RbAgSe (P63/mmc) by PBEsol -> bulk modulus 32 GPa